[DD-r2SCAN + one-dimensional multiphonon theory with HSE06 coupling] diamond cubic Si in Fd-3m, Au on Si's site next to interstitial O, net spin 1 μB at charge 0 and 0 μB at charge -1 (remark: other routes probably dominate; such values missed their lab check badly, and real capture can be far faster): direct MPE electron capture cross section at 300 K (initial charge 0) = 3.1e-19 cm²
[DD-r2SCAN + one-dimensional multiphonon theory with HSE06 coupling] alpha-aluminum oxide in R-3c, defect pair of the hydrogen interstitial and a zinc dopant on an aluminum site (H(i)–Zn(Al)), total magnetization (μB): 1 for q = -1, 0 for q = -2 (remark: one charge is never the lowest (negative U); the pair isn't bound at some charges; such values missed their lab check badly, and real capture can be far faster): direct MPE electron capture cross section at 300 K (initial charge -1) = 1.6e-18 cm²
[r2SCAN + one-dimensional multiphonon theory with HSE06 coupling] wurtzite GaN in P63mc, Cd on Ga's site next to Cd on Ga's site, net spin 3 μB at charge +1 and 2 μB at charge 0 (remark: the spin is unsure; one charge would lose its carrier to a band; such values missed their lab check badly, and real capture can be far faster): hole-capture cross section of the 0 charge state at 300 K, direct multiphonon process = 5.2e-18 cm²
[HSE06 + one-dimensional multiphonon theory] cubic indium(III) phosphide in F-43m, tantalum dopant on an indium site (Ta(In)), total magnetization (μB): 0 for q = +2, 1 for q = +1 (remark: other routes probably dominate; such values missed their lab check badly, and real capture can be far faster): hole-capture cross section of the +1 charge state at 300 K, direct multiphonon process = 1.9e-22 cm², hole-capture cross section of the +1 charge state at 150 K, direct multiphonon process = 7.3e-24 cm², hole-capture cross section of the +1 charge state at 450 K, direct multiphonon process = 1.4e-21 cm², Cp (300 K, direct multiphonon capture, defect charge q = +1 before capture) = 2.8e-15 cm³/s, apparent activation energy Eσ for hole capture at charge +1, from the cross-section near 300 K = 0.13 eV